Computed values

formula & case & functional & remark & adsorption energy of the reacted state relative to the gas-phase molecule (negative if exothermic) [eV] \\
\hline
CF3COOH on the 2×1 Si(100) surface, each dimer half OH- and half H-terminated, with the OH ends all on one side of the row & coverage 0.85 per nm², reacted: 1 of its O on 1 Si, 1 of its C on 1 Si, inserted into a surface bond, and in the surface 1 Si-Si bond opened & r2SCAN+rVV10 & not checked against measurements; other products may be lower & -1.48 \\